Calculated properties

DFT-LDA run on Al7AsSb6 (R3m, no. 160), neutral aluminum vacancy (site 2 of 7), supercell size: 42 atoms (remark: doubtful) finished: net magnetic moment of the simulation cell (spin only) = 0.990 μ_B
MACE-MPA-0 (machine-learned potential) run on (11-20)-oriented Co2Pd surface (P-3m1, no. 164), 5.3 Å thin film finished: E_surf = 1.81 J/m^2
LAK run on (100)-oriented AsIn3Sb2 surface (I-4m2, no. 119), 9.1 Å thin film finished: E_vac − E_CBM = 3.78 eV
rev-vdW-DF2 run on Ge2Sc2Te5 (P-3m1, no. 164), neutral native germanium interstitial, relative to the pure elements, supercell of 36 atoms finished: formation energy E_f = 1.09 eV
r2SCAN meta-GGA run on STi (P-6m2, no. 187), neutral titanium antisite on the sulfur site, supercell size: 36 atoms finished: avg. 1NN radial relaxation around the defect (+ outward, − inward) = 0.101 Å, maximum host-atom displacement = 0.193 Å
MEAM (force field) run on CoCu2 (I4/mmm, no. 139) (remark: without LO-TO splitting) finished: maximum zone-center phonon frequency (no LO-TO splitting) = 213 cm^-1
DFT (PBE) run on ordered SrHf0.5Zr0.5O3 (I4/m, no. 87) finished: me* = 0.67 m₀
DFT-LDA run on As2Ga2InSb (Cm, no. 8), germanium atom occupying a gallium lattice site, 1 in every 10, with -1% equibiaxial strain parallel to (001) in the ordered crystal's frame (remark: doubtful: it includes the strain energy of another functional's geometry) finished: substitutional energy = 0.98 eV
DFT (PBEsol) run on (100)-oriented B27 SiTi surface, 6.4 Å thin film finished: vacuum work function = 2.69 eV
DFT (PBE) run on (111)-oriented Au surface, 21.6 Å thin film finished: E_surf = 0.72 J/m^2 [observed: Au (Fm-3m): mean surface energy 1.41 J/m² (at melting point, in vacuum, zero creep)]
r2SCAN meta-GGA run on MnP-type PdGe (Pnma), neutral Pd vacancy, 32-atom cell finished: N(E) within ~0.4 eV of EF = 0.272 states/eV per atom
DFT (PBE) run on CdZn4STe4 (Imm2), (100) surface, 4.3 Å film finished: E_vac − E_CBM = 3.24 eV
r2SCAN+D3(BJ) run on α-INZr, 2D form, 1-layer slab finished: me* = 0.30 m₀
DFT (PBE) run on MgO (Fm-3m), (110) surface, 6.0 Å film finished: IP = 4.73 eV [observed: MgO (Fm-3m): ionisation energy 9.1 eV (UPS)]
HSE06@PBE run on (100)-oriented ordered Sn0.25Si0.75 surface (Fmm2, no. 42), 8.1-Å-thick slab passivated with hydrogen finished: IP = 5.04 eV
DFT (PBEsol) run on (111)-oriented δ-H2Ti surface (Fm-3m, no. 225), 5.1 Å thin film (remark: doubtful: it includes the strain energy of another functional's geometry) finished: E_surf = 1.57 J/m^2
DFT (PBE) run on ordered Cd0.4Zn0.6S0.6Te0.4 (R3m, no. 160) finished: lattice parameter a = 4.179 Å, cell parameter along the c axis = 51.88 Å
DFT (PBEsol) run on L10 MnGa (P4/mmm), (110) surface, 15.1 Å film finished: net magnetization = 1.27 Bohr magnetons per atom
DFT (PBE) run on W2NiAl5 (P4/mmm) (remark: doubtful) finished: N(E) within ~0.4 eV of EF = 0.479 states/eV per atom, spin polarisation in the vicinity of the Fermi level = -17.82 %
PBE+D3(BJ) run on CSi3 (P-4m2, no. 115), arsenic atom occupying a carbon lattice site, 25% As doping finished: N(E) within ~0.4 eV of EF = 0.155 states/eV per atom
DFT (PBE) run on ordered Ge1.5Si1.5N4 (Pm, no. 6), neutral germanium vacancy (site 1 of 3), relative to the pure elements, supercell of 28 atoms (remark: doubtful: it includes the strain energy of another functional's geometry) finished: formation energy E_f = 7.91 eV
PET-OMat-S+D3(BJ) (machine-learned potential) run on InAlSe2 (Cm), neutral Al-on-In antisite (site 1 of 3), 36-atom cell, from the pure elements finished: formation energy E_f = -0.38 eV
EAM (force field) run on FeCo4 (I4/mmm) finished: atomic volume = 11.2 Å3/atom
DFT (PBEsol) run on (001)-oriented N5Nb2Ti3 surface (Immm, no. 71), 22.8 Å thin film finished: ⟨dNN⟩ = 2.094 Å, slab thickness between the outermost nuclei = 21.22 Å, shortest interatomic distance = 2.045 Å